monoclinic Ga5N3As2 (Cm, No. 8); RPA@r²SCAN; formation enthalpy -0.30 eV per atom
rhombohedral In3ScSr2O8 (R-3m, No. 166); DFT (r2SCAN); formation enthalpy -2.52 eV per atom
C10H10AuN2Se8 (P-1); rVV10; formation enthalpy 0.11 eV per atom
Ag2PbS3 (Cmc21); DFT-LDA (remark: doubtful: it includes the strain energy of another functional's geometry); formation enthalpy -0.11 eV per atom
ZrNbPt2Pd4 (P4/mmm); DFT (PBEsol); formation enthalpy -0.66 eV per atom
rhombohedral Al6GaN4As3 (R3m, No. 160); BEEF-vdW (remark: doubtful: it includes the strain energy of another functional's geometry); formation enthalpy -0.44 eV per atom
rhombohedral Cd3Zn2S3Te2 (R3m, No. 160); PET-OMAD-S (machine-learned potential); formation enthalpy -0.51 eV per atom
BaRu2AsP (I4mm); rSCAN (remark: doubtful: it includes the strain energy of another functional's geometry); formation enthalpy -0.94 eV per atom